Simulation summary

We ran LDA on Ag4Sc in I4/m, no. 87 and found that its E_f is -0.3 eV per atom.
When CsCl-type PdCa in Pm-3m is calculated with PBE, the E_f is -0.7 eV per atom.